Rb2PoBr6 (I4/m); HSE06; calculated band gap: 3.26 eV
tetragonal Ca4Cd3 (I4/mmm, #139); PBEsol; ρph(300 K) along the most conductive axis: 14.80 uOhm cm; electrical resistivity anisotropy ratio (max/min): 1.03; phonon contribution to the electrical resistivity at 77 K (Ziman formula): 3.21 uOhm cm; phonon-limited (1/ρ)(dρ/dT) at T = 300 K: 0.34 % per K; Drude scattering time τ at 300 K: 12.8 fs; Drude plasma frequency ωp from PBEsol: 5.06 eV